clean Ru(0001), surface Ru atom (bonded to 9 Ru, and to Mo of the adsorbate; level with the adsorbate-free surface's top heavy atom) beside the adsorbed product of the step MoCl5 → MoCl4* + Cl*, surface coverage 0.99 nm⁻² by r2SCAN ΔSCF on r2SCAN+rVV10 geometries (remark: its lab check passed, but had no case like this; the product may have lower forms) -> Fermi-referenced Ru 3d5/2 XPS binding energy calibrated to a single measured peak 279.96 eV, binding energy offset of the ruthenium 3d5/2 photoemission peak from the substrate's own peak -0.03 eV, initial-state component of the Ru 3d5/2 binding energy shift with respect to the substrate line -0.21 eV, final-state contribution to the Ru 3d5/2 core-level shift relative to the substrate peak 0.18 eV
bare RuAl(110), surface Ru atom (bonded to 6 Al and 4 Ru, and to 2 C of the adsorbate; 0.2 Å above the adsorbate-free surface's top heavy atom; one of 2 alike) beside reacted Cr(CO)6 (split into C5CrO5 (on Al and Ru) and CO (on Al and Ru)), coverage 1.00 per nm² by r2SCAN ΔSCF on r2SCAN+rVV10 geometries (remark: its lab check passed, but had no case like this; its calibration, in a metal, may not carry over; other products may be lower) -> Fermi-referenced Ru 3d5/2 XPS binding energy calibrated to a single measured peak 279.17 eV